Relaxed structures from a DFT study of interstitial O near the interface of orthorhombic Hf0.5Zr0.5O2(100) on amorphous SiO2

They can include metastable forms and reference structures, such as a clean host or a free molecule. Learned potentials proposed many of the starting structures, and made any amorphous part.

A periodic cell (Hf25O175Si37Zr25), relaxed in r2SCAN:
262
Lattice="11.3069 0 0 0.0483 11.343 0 0 0 25.8547" pbc="T T T"
O 11.174 10.236 0.046
O 2.827 5.968 0.062
O 6.734 1.071 0.21
O 0.371 6.823 0.199
O 7.035 8.833 0.244
O 9.305 1.909 0.306
O 4.847 4.145 0.423
O 4.72 7.78 0.351
O 2.419 10.857 0.359
Zr 9.082 4.156 0.944
Hf 1.067 4.994 0.911
Zr 2.4 1.844 0.968
Zr 11.278 8.569 1.207
Zr 4.591 5.904 1.259
Hf 8.123 7.469 1.285
Zr 6.809 10.635 1.26
Hf 10.448 0.6 1.428
Hf 5.885 2.792 1.36
Hf 3.627 9.515 1.371
O 8.8 10.727 1.707
O 4.226 1.599 1.809
O 10.897 3.725 1.827
O 6.546 6.217 1.816
O 1.911 8.447 1.769
O 7.669 3.344 2.422
O 2.003 3.429 2.441
O 0.926 1.095 2.466
O 9.833 7.949 2.517
O 5.326 10.141 2.523
O 3.154 5.615 2.61
O 8.852 5.629 2.565
O 11.035 10.234 2.695
O 6.466 1.077 2.774
O 4.136 7.968 2.798
O 0.646 6.219 2.86
O 5.268 4.042 3.023
O 7.449 8.715 2.95
O 3.009 10.745 3.041
O 9.777 1.625 3.104
Zr 0.238 2.879 3.61
Zr 7.038 5.142 3.629
Zr 2.375 7.34 3.625
Zr 4.65 0.585 3.693
Zr 9.241 9.717 3.699
Hf 7.945 1.846 4.013
Hf 3.413 4.11 4
Hf 10.25 6.338 3.981
Hf 5.661 8.613 4.037
Hf 1.225 10.924 4.003
O 3.472 2.026 4.466
O 10.318 4.272 4.499
O 5.829 6.554 4.485
O 1.243 8.829 4.473
O 8.071 11.127 4.525
O 0.489 1.316 5.041
O 9.561 8.118 5.039
O 7.283 3.589 5.058
O 2.749 5.841 5.096
O 5.046 10.376 5.085
O 1.66 3.589 5.229
O 8.461 5.858 5.217
O 6.152 1.329 5.337
O 3.955 8.103 5.339
O 10.711 10.409 5.271
O 4.66 4.274 5.72
O 0.189 6.552 5.673
O 6.973 8.849 5.701
O 2.459 11.109 5.725
O 9.153 2.04 5.763
Zr 2.296 1.838 6.299
Zr 9.095 4.11 6.296
Zr 4.567 6.361 6.307
Zr 0.067 8.653 6.266
Zr 6.848 10.93 6.314
Hf 10.356 0.658 6.618
Hf 1.344 5.164 6.648
Hf 8.123 7.445 6.601
Hf 3.642 9.71 6.642
Hf 5.844 2.918 6.672
O 6.427 6.261 7.118
O 1.91 8.584 7.131
O 4.13 1.761 7.195
O 10.942 4 7.159
O 8.676 10.858 7.179
O 0.816 1.154 7.606
O 9.891 7.977 7.637
O 7.615 3.462 7.726
O 3.124 5.684 7.691
O 5.409 10.255 7.69
O 8.778 5.714 7.847
O 11.028 10.241 7.832
O 1.985 3.418 7.945
O 4.262 8.01 7.908
O 6.526 1.187 7.981
O 0.736 6.291 8.335
O 7.513 8.576 8.344
O 9.759 1.778 8.428
O 5.225 3.988 8.425
O 3.058 10.846 8.395
Zr 6.938 5.251 8.929
Zr 2.493 7.456 8.897
Zr 9.211 9.762 8.899
Zr 4.746 0.667 8.983
Zr 0.172 2.911 8.962
Hf 10.204 6.451 9.19
Hf 1.206 10.853 9.151
Hf 5.696 8.731 9.312
Hf 7.928 1.957 9.36
Hf 3.412 4.065 9.366
O 5.689 6.633 9.698
O 1.197 8.795 9.653
O 10.302 4.384 9.824
O 3.523 1.996 10.003
O 8.273 11.301 9.975
O 0.629 1.241 10.116
O 9.604 8.183 10.242
O 2.719 5.851 10.269
O 5.142 10.49 10.281
O 7.295 3.729 10.42
O 8.405 6.007 10.41
O 10.705 10.412 10.373
O 6.181 1.484 10.64
O 1.595 3.572 10.647
O 3.89 8.232 10.574
O 11.311 6.574 11.024
O 7.02 8.977 10.959
O 4.655 4.321 11.062
O 2.24 10.854 11.137
O 9.161 2.231 11.15
Zr 2.175 1.57 11.535
Zr 9.039 4.306 11.505
Zr 4.451 6.43 11.474
Zr 0.141 8.699 11.462
Hf 9.993 0.438 11.683
Zr 6.742 10.987 11.699
Hf 1.223 5.292 11.873
Hf 8.239 7.588 11.852
Hf 5.898 3.067 12.123
O 6.388 6.404 12.17
O 1.835 8.248 12.299
Hf 3.357 9.539 12.323
O 10.863 4.012 12.529
O 0.267 1.5 12.615
O 8.468 11.137 12.611
O 3 5.822 12.856
O 9.896 8.21 12.894
O 3.47 0.979 12.98
O 8.783 5.833 13.003
O 10.981 10.357 12.96
O 5.182 10.393 13.108
O 6.079 1.286 13.153
O 7.45 3.83 13.232
O 4.619 7.761 13.213
O 1.886 3.278 13.302
Si 0.268 2.885 13.428
O 7.298 8.313 13.549
O 4.524 3.431 13.587
Si 6.114 7.263 13.592
Si 4.796 0.505 13.803
O 0.792 5.866 13.801
Si 10.345 9.303 14.034
Si 7.819 5.169 14.154
O 2.714 9.874 14.192
Si 2.273 6.13 14.35
Si 3.161 3.511 14.411
O 6.503 6.043 14.634
O 0.317 8.733 14.826
O 10.989 2.66 14.867
O 9.21 9.614 15.143
O 2.885 4.889 15.2
O 2.541 7.449 15.214
Si 1.885 8.937 15.197
O 4.76 0.645 15.428
O 2.878 2.346 15.501
O 8.716 4.954 15.474
O 0.361 0.255 15.952
Si 11.069 1.73 16.189
Si 4.116 1.809 16.391
O 9.552 7.334 16.405
O 5.105 3.104 16.545
Si 9.226 8.916 16.623
O 9.537 1.526 16.652
Si 9.453 5.747 16.694
O 1.796 9.543 16.717
O 10.856 4.996 17.009
Si 0.546 10.478 17.148
O 0.593 2.606 17.263
O 7.545 3.027 17.381
O 7.798 9.077 17.421
O 10.457 9.655 17.402
Si 6.073 3.534 17.769
O 3.685 1.377 17.899
Si 8.763 2.145 17.925
Si 11.164 3.799 18.075
O 6.127 5.121 18.122
O 8.679 5.547 18.077
O 0.782 0.004 18.488
O 9.826 3.098 18.71
O 8.173 0.929 18.791
Si 7.122 8.843 18.909
Si 7.381 5.75 18.977
O 5.58 2.713 19.069
O 0.811 4.321 19.241
O 5.52 8.992 19.233
O 7.361 7.311 19.319
Si 4.272 1.812 19.37
O 1.439 6.883 19.66
O 7.878 9.873 19.892
O 0.689 9.342 20.014
Si 0.38 10.909 19.98
Si 8.563 11.319 20.045
O 4.717 0.491 20.159
O 10.133 11.151 20.199
Si 1.255 5.412 20.315
O 3.329 2.63 20.421
O 7.528 4.933 20.351
O 3.186 8.719 20.52
Si 1.654 8.207 20.576
Si 4.796 8.752 20.694
O 2.682 5.06 20.962
O 1.086 0.395 21.122
O 5.146 4.308 21.266
O 8 0.706 21.363
O 5.275 7.393 21.433
Si 3.625 3.867 21.464
O 0.174 5.505 21.529
Si 4.739 0.123 21.745
Si 6.685 4.533 21.666
O 5.247 9.93 21.717
O 1.089 7.892 22.069
O 7.336 3.17 22.211
O 3.31 0.321 22.417
Si 7.276 1.59 22.462
Si 1.741 0.586 22.572
O 5.75 1.077 22.573
Si 0.462 6.548 22.742
O 6.717 5.705 22.775
Si 5.626 6.9 22.944
O 3.405 3.607 23.052
O 1.428 2.068 23.153
O 10.438 6.725 23.63
O 1.667 6.001 23.676
O 4.31 6.27 23.688
O 1.217 10.878 23.679
O 8.097 1.354 23.839
O 6.318 8.031 23.883
O 4.04 8.853 23.984
Si 2.513 2.806 24.142
Si 2.931 6.651 24.446
O 2.813 8.318 24.617
O 3.313 1.709 25.004
Si 5.479 8.747 25.109
Si 10.178 6.468 25.227
Si 7.919 1.9 25.321
Si 1.117 11.072 25.265
O 1.844 3.555 25.481
O 10.672 4.823 25.525
O 7.415 3.409 25.642
O 0.579 1.2 25.787
O 8.624 5.918 25.78
O 9.663 8.005 25.813
O 5.127 10.229 25.808

A periodic cell (Hf25O175Si37Zr25, charge +1, net moment 1 μB), relaxed in r2SCAN:
262
Lattice="11.3069 0 0 0.0483 11.343 0 0 0 25.8547" pbc="T T T"
O 11.025 10.371 0.038
O 2.829 5.952 0.054
O 6.721 1.079 0.164
O 4.707 7.739 0.204
O 9.288 1.909 0.28
O 0.306 6.753 0.34
O 7.153 8.819 0.281
O 2.359 10.79 0.3
O 4.86 4.163 0.405
Zr 9.087 4.13 0.941
Zr 2.406 1.85 0.965
Hf 1.053 4.948 0.977
Zr 11.301 8.655 1.13
Zr 4.616 5.906 1.264
Zr 6.849 10.727 1.289
Hf 10.46 0.651 1.437
Hf 5.889 2.81 1.355
Hf 8.23 7.419 1.387
Hf 3.61 9.536 1.366
O 8.787 10.764 1.744
O 4.249 1.584 1.784
O 10.894 3.677 1.83
O 6.555 6.249 1.827
O 1.919 8.425 1.75
O 7.677 3.345 2.423
O 2.014 3.429 2.44
O 0.946 1.102 2.473
O 9.938 7.95 2.524
O 5.357 10.134 2.485
O 3.185 5.612 2.605
O 8.87 5.643 2.573
O 6.49 1.064 2.746
O 4.165 7.965 2.732
O 11.05 10.252 2.664
O 0.698 6.119 2.932
O 5.28 4.041 3.007
O 7.503 8.679 2.977
O 3.021 10.739 2.999
O 9.784 1.634 3.128
Zr 0.253 2.879 3.643
Zr 7.051 5.138 3.649
Zr 2.4 7.334 3.622
Zr 4.663 0.582 3.692
Zr 9.279 9.716 3.716
Hf 7.96 1.844 4.03
Hf 3.425 4.111 4.008
Hf 10.294 6.329 4.008
Hf 5.683 8.6 4.022
Hf 1.233 10.92 4.003
O 3.486 2.021 4.447
O 10.32 4.264 4.506
O 5.83 6.546 4.473
O 1.251 8.82 4.454
O 8.086 11.119 4.521
O 0.499 1.312 5.043
O 9.575 8.117 5.045
O 7.291 3.587 5.06
O 2.76 5.839 5.096
O 5.061 10.367 5.056
O 1.678 3.582 5.231
O 8.474 5.854 5.217
O 6.159 1.323 5.318
O 3.961 8.1 5.299
O 10.735 10.409 5.26
O 4.673 4.27 5.71
O 0.198 6.55 5.695
O 6.971 8.837 5.696
O 2.484 11.106 5.695
O 9.156 2.036 5.768
Zr 2.308 1.831 6.306
Zr 9.102 4.11 6.315
Zr 4.575 6.364 6.308
Zr 0.079 8.651 6.277
Zr 6.858 10.922 6.312
Hf 10.362 0.657 6.631
Hf 8.131 7.442 6.607
Hf 3.655 9.703 6.632
Hf 5.852 2.913 6.677
Hf 1.359 5.159 6.662
O 6.436 6.25 7.108
O 1.926 8.58 7.118
O 4.142 1.754 7.181
O 10.952 3.996 7.158
O 8.687 10.847 7.169
O 0.831 1.147 7.602
O 9.904 7.973 7.638
O 7.624 3.458 7.727
O 3.139 5.681 7.69
O 5.416 10.252 7.677
O 8.784 5.713 7.848
O 11.038 10.239 7.828
O 1.995 3.414 7.941
O 4.276 8.005 7.884
O 6.535 1.181 7.972
O 0.75 6.285 8.339
O 7.521 8.573 8.336
O 9.768 1.772 8.423
O 5.232 3.978 8.419
O 3.066 10.841 8.376
Zr 6.945 5.246 8.934
Zr 2.506 7.455 8.899
Zr 9.219 9.758 8.904
Zr 4.755 0.662 8.983
Zr 0.181 2.91 8.969
Hf 10.215 6.446 9.196
Hf 1.219 10.848 9.155
Hf 5.704 8.726 9.309
Hf 7.936 1.952 9.366
Hf 3.421 4.06 9.371
O 1.203 8.789 9.645
O 5.693 6.63 9.687
O 10.306 4.38 9.822
O 3.53 1.99 9.994
O 8.281 11.298 9.967
O 0.634 1.237 10.113
O 9.609 8.18 10.24
O 2.725 5.849 10.266
O 5.148 10.486 10.275
O 7.299 3.726 10.42
O 8.412 6.004 10.412
O 10.714 10.408 10.371
O 6.188 1.478 10.637
O 1.603 3.568 10.639
O 3.894 8.229 10.555
O 7.027 8.976 10.949
O 11.316 6.572 11.025
O 9.167 2.229 11.148
O 4.66 4.321 11.058
O 2.252 10.853 11.128
Zr 2.182 1.567 11.533
Zr 9.039 4.306 11.513
Zr 4.452 6.431 11.469
Zr 0.147 8.695 11.463
Hf 10.002 0.435 11.683
Zr 6.745 10.983 11.704
Hf 1.23 5.29 11.874
Hf 8.244 7.588 11.854
Hf 5.899 3.066 12.129
O 6.388 6.414 12.163
O 1.845 8.247 12.292
Hf 3.365 9.539 12.329
O 10.866 4.013 12.524
O 0.276 1.5 12.611
O 8.474 11.134 12.605
O 3.009 5.824 12.854
O 9.9 8.213 12.893
O 3.477 0.983 12.977
O 8.78 5.836 13.01
O 10.989 10.357 12.958
O 5.186 10.4 13.117
O 6.086 1.288 13.156
O 7.446 3.837 13.234
O 4.618 7.777 13.197
O 1.889 3.288 13.288
Si 0.274 2.886 13.422
O 7.298 8.324 13.541
O 4.524 3.431 13.586
Si 6.111 7.277 13.584
Si 4.8 0.515 13.809
O 0.797 5.873 13.794
Si 10.348 9.306 14.034
Si 7.807 5.178 14.159
O 2.709 9.882 14.187
Si 2.277 6.135 14.347
Si 3.157 3.517 14.405
O 6.488 6.055 14.626
O 0.317 8.73 14.825
O 11.001 2.665 14.862
O 9.214 9.625 15.14
O 2.885 4.894 15.198
O 2.55 7.456 15.208
Si 1.886 8.939 15.194
O 4.757 0.672 15.434
O 2.856 2.35 15.49
O 8.684 4.969 15.492
O 0.34 0.255 15.967
Si 11.044 1.731 16.182
Si 4.094 1.833 16.39
O 9.517 7.346 16.416
O 5.059 3.147 16.549
O 9.497 1.548 16.605
Si 9.216 8.933 16.623
Si 9.419 5.761 16.713
O 1.796 9.544 16.714
O 10.816 4.996 17.02
Si 0.543 10.47 17.151
O 0.552 2.596 17.276
O 7.501 3.067 17.345
O 7.791 9.133 17.419
O 10.456 9.648 17.409
Si 6.04 3.58 17.761
O 3.659 1.417 17.902
Si 8.707 2.159 17.871
Si 11.109 3.788 18.075
O 6.101 5.162 18.131
O 8.654 5.577 18.11
O 0.845 11.303 18.507
O 8.091 0.932 18.707
O 9.764 3.088 18.692
Si 7.085 8.905 18.888
Si 7.345 5.804 18.99
O 5.554 2.766 19.074
O 5.471 9.069 19.173
O 0.746 4.302 19.255
O 7.307 7.371 19.303
Si 4.245 1.866 19.367
O 1.311 6.893 19.642
O 7.802 9.934 19.907
Si 8.445 0.042 20.001
Si 0.315 10.942 19.989
O 10.067 11.225 20.142
O 4.681 0.541 20.158
O 0.575 9.371 20.154
Si 1.149 5.421 20.31
O 3.307 2.682 20.43
O 7.476 5.027 20.395
O 3.103 8.711 20.421
Si 1.574 8.203 20.566
Si 4.709 8.805 20.599
O 2.564 5.089 21
O 1.002 0.492 21.101
O 5.06 4.45 21.241
O 7.94 0.849 21.283
O 5.23 7.457 21.342
Si 3.566 3.929 21.465
O 0.051 5.515 21.513
Si 4.663 0.161 21.736
Si 6.596 4.623 21.68
O 5.072 9.94 21.703
O 1.129 7.817 22.09
O 7.184 3.245 22.255
O 3.233 0.373 22.407
Si 7.206 1.651 22.435
Si 1.665 0.679 22.543
O 5.71 1.059 22.58
Si 0.385 6.516 22.742
O 6.603 5.803 22.807
Si 5.518 7.001 22.861
O 1.404 2.161 23.144
O 3.416 3.658 23.071
O 4.137 6.483 23.553
O 1.114 10.976 23.64
O 1.55 5.895 23.697
O 10.39 6.714 23.662
O 8.072 1.406 23.788
O 6.042 8.227 23.799
Si 2.517 2.833 24.148
Si 2.806 6.554 24.428
O 2.542 8.266 24.71
O 1.251 8.58 24.708
O 3.3 1.704 24.987
Si 1.042 11.091 25.237
Si 7.91 1.921 25.281
Si 10.179 6.434 25.262
Si 5.749 8.713 25.301
O 1.873 3.565 25.509
O 10.665 4.779 25.522
O 7.408 3.422 25.638
O 5.133 10.159 25.728
O 0.6 1.24 25.8
O 8.629 5.912 25.812
O 9.679 8.004 25.822

A periodic cell (Hf25O175Si37Zr25, charge +1, net moment 1 μB), relaxed in r2SCAN:
262
Lattice="11.3069 0 0 0.0483 11.343 0 0 0 25.8547" pbc="T T T"
O 2.844 5.988 0.025
O 9.698 8.002 0
O 11.233 10.262 0.092
O 6.726 1.096 0.168
O 0.409 6.829 0.213
O 4.702 7.754 0.191
O 9.301 1.914 0.307
O 7.16 8.817 0.263
O 4.866 4.186 0.406
O 2.467 11.031 0.476
Zr 2.415 1.88 0.972
Zr 9.099 4.149 0.958
Hf 1.075 5.002 0.987
Zr 11.309 8.581 1.23
Zr 4.609 5.926 1.267
Zr 6.858 10.734 1.278
Hf 10.48 0.624 1.437
Hf 5.894 2.83 1.356
Hf 8.215 7.421 1.384
Hf 3.633 9.536 1.358
O 8.805 10.746 1.711
O 4.254 1.634 1.81
O 10.909 3.723 1.848
O 6.55 6.258 1.825
O 1.93 8.486 1.834
O 7.671 3.362 2.429
O 0.947 1.108 2.485
O 2.005 3.446 2.467
O 5.359 10.147 2.47
O 3.139 5.629 2.58
O 8.862 5.65 2.579
O 9.889 7.954 2.561
O 6.502 1.066 2.743
O 4.192 7.957 2.731
O 11.037 10.255 2.708
O 0.663 6.22 2.879
O 5.269 4.08 3.004
O 7.488 8.702 2.972
O 9.786 1.64 3.108
O 3.047 10.732 3.061
Zr 0.251 2.877 3.643
Zr 2.428 7.365 3.65
Zr 4.663 0.594 3.693
Zr 7.046 5.15 3.657
Zr 9.269 9.723 3.74
Hf 7.964 1.855 4.027
Hf 3.418 4.12 4.004
Hf 10.286 6.338 4.026
Hf 5.691 8.619 4.027
Hf 1.245 10.925 4.014
O 3.493 2.036 4.46
O 10.329 4.28 4.512
O 5.835 6.565 4.483
O 1.251 8.827 4.48
O 8.087 11.135 4.524
O 0.502 1.315 5.051
O 7.294 3.596 5.06
O 2.763 5.843 5.09
O 9.575 8.124 5.065
O 5.072 10.377 5.064
O 1.677 3.59 5.24
O 8.472 5.863 5.226
O 6.164 1.336 5.321
O 3.951 8.111 5.297
O 10.731 10.413 5.283
O 4.676 4.282 5.713
O 0.206 6.555 5.694
O 6.982 8.849 5.698
O 2.482 11.117 5.721
O 9.165 2.045 5.764
Zr 2.309 1.841 6.314
Zr 9.103 4.116 6.32
Zr 4.578 6.37 6.313
Zr 0.081 8.66 6.293
Zr 6.859 10.937 6.321
Hf 10.365 0.664 6.638
Hf 8.131 7.451 6.62
Hf 3.657 9.714 6.641
Hf 5.85 2.923 6.679
Hf 1.359 5.162 6.669
O 6.436 6.257 7.115
O 1.93 8.591 7.131
O 4.145 1.762 7.191
O 10.952 4.003 7.166
O 8.688 10.854 7.178
O 0.832 1.155 7.61
O 7.623 3.464 7.729
O 3.138 5.689 7.69
O 9.905 7.977 7.651
O 5.42 10.259 7.683
O 11.038 10.246 7.841
O 8.785 5.717 7.856
O 4.28 8.01 7.885
O 6.538 1.188 7.976
O 1.996 3.421 7.95
O 0.75 6.292 8.343
O 7.522 8.578 8.344
O 9.769 1.781 8.429
O 5.232 3.985 8.424
O 3.071 10.846 8.388
Zr 6.945 5.25 8.941
Zr 2.509 7.459 8.904
Zr 9.222 9.762 8.912
Zr 4.76 0.668 8.99
Zr 0.183 2.913 8.977
Hf 10.216 6.45 9.205
Hf 1.224 10.849 9.163
Hf 5.705 8.731 9.317
Hf 7.938 1.957 9.371
Hf 3.423 4.063 9.379
O 5.694 6.635 9.693
O 1.204 8.79 9.653
O 10.309 4.384 9.831
O 3.534 1.995 10.004
O 8.285 11.303 9.977
O 0.642 1.241 10.114
O 2.726 5.851 10.271
O 9.611 8.184 10.25
O 5.151 10.49 10.281
O 7.302 3.729 10.422
O 8.413 6.007 10.419
O 10.717 10.411 10.38
O 6.19 1.482 10.639
O 3.896 8.234 10.56
O 1.606 3.57 10.651
O 11.317 6.574 11.033
O 7.028 8.977 10.956
O 4.665 4.326 11.062
O 2.25 10.852 11.134
O 9.166 2.23 11.155
Zr 2.183 1.566 11.541
Zr 9.04 4.308 11.519
Zr 4.452 6.435 11.476
Zr 0.15 8.698 11.473
Hf 9.997 0.433 11.691
Zr 6.747 10.985 11.708
Hf 1.229 5.29 11.882
Hf 8.246 7.59 11.863
Hf 5.899 3.067 12.133
O 6.389 6.415 12.169
O 1.849 8.247 12.297
Hf 3.366 9.542 12.338
O 10.866 4.012 12.532
O 0.278 1.496 12.605
O 8.473 11.131 12.616
O 3.011 5.818 12.861
O 9.904 8.211 12.902
O 3.476 0.967 12.982
O 8.781 5.836 13.016
O 10.989 10.357 12.969
O 5.194 10.395 13.121
O 6.087 1.287 13.155
O 7.445 3.837 13.238
O 4.619 7.776 13.203
O 1.881 3.278 13.305
Si 0.266 2.877 13.425
O 4.517 3.421 13.584
Si 6.112 7.275 13.591
O 7.299 8.322 13.551
Si 4.805 0.509 13.812
O 0.8 5.868 13.804
Si 10.355 9.302 14.045
Si 7.808 5.177 14.164
O 2.717 9.876 14.198
Si 3.156 3.506 14.414
Si 2.282 6.127 14.354
O 6.488 6.053 14.632
O 10.963 2.627 14.849
O 0.327 8.723 14.83
O 2.887 4.884 15.205
O 2.559 7.447 15.214
Si 1.895 8.929 15.202
O 9.223 9.617 15.155
O 4.77 0.665 15.436
O 2.863 2.337 15.498
O 8.687 4.965 15.496
O 0.341 0.223 15.964
Si 11.027 1.692 16.167
Si 4.108 1.825 16.391
O 9.537 7.335 16.419
O 5.065 3.145 16.541
O 9.486 1.497 16.61
Si 9.23 8.921 16.636
Si 9.435 5.75 16.713
O 1.81 9.528 16.724
O 10.829 4.975 17.009
O 0.546 2.562 17.245
Si 0.558 10.456 17.163
O 7.509 3.052 17.327
O 7.806 9.113 17.436
O 10.471 9.634 17.422
Si 6.054 3.581 17.745
O 3.689 1.401 17.905
Si 8.702 2.135 17.867
Si 11.116 3.753 18.051
O 6.125 5.165 18.109
O 8.68 5.57 18.115
O 0.871 11.295 18.516
O 8.074 0.93 18.725
O 9.768 3.066 18.674
Si 7.089 8.885 18.901
Si 7.365 5.79 18.986
O 5.57 2.781 19.066
O 0.772 4.233 19.228
O 5.47 9.034 19.171
O 7.326 7.353 19.322
Si 4.278 1.86 19.364
O 1.272 6.833 19.589
O 7.785 9.928 19.921
Si 8.453 0.026 20.003
Si 0.325 10.905 19.989
O 0.578 9.329 20.101
O 10.075 11.188 20.102
O 4.75 0.547 20.157
Si 1.148 5.365 20.275
O 3.325 2.665 20.419
O 7.488 4.983 20.375
O 3.09 8.622 20.391
Si 1.549 8.139 20.516
Si 4.691 8.76 20.586
O 2.579 5.077 20.956
O 0.987 0.407 21.154
O 5.071 4.436 21.25
O 8.005 0.829 21.308
O 5.238 7.427 21.336
Si 3.571 3.918 21.449
O 0.048 5.42 21.484
Si 4.689 0.145 21.727
Si 6.614 4.591 21.668
O 5.013 9.906 21.69
O 1.065 7.745 22.019
O 7.183 3.21 22.249
O 3.265 0.433 22.378
Si 7.241 1.618 22.45
Si 1.691 0.657 22.569
O 5.764 0.981 22.596
Si 0.385 6.435 22.701
O 6.656 5.786 22.781
Si 5.548 6.962 22.847
O 3.39 3.654 23.05
O 1.385 2.14 23.154
O 4.19 6.384 23.535
O 1.581 5.806 23.624
O 10.418 6.696 23.647
O 1.251 10.943 23.71
O 8.106 1.409 23.809
O 6.041 8.2 23.787
Si 2.493 2.847 24.143
O 2.339 8.147 24.228
Si 2.833 6.479 24.365
O 3.305 1.745 24.982
O 2.381 8.996 25.223
Si 7.93 1.931 25.298
Si 10.205 6.463 25.256
Si 5.757 8.711 25.283
Si 1.175 11.101 25.304
O 1.858 3.591 25.509
O 7.427 3.434 25.644
O 10.691 4.83 25.568
O 5.154 10.165 25.702
O 0.584 1.231 25.798
O 8.642 5.922 25.805
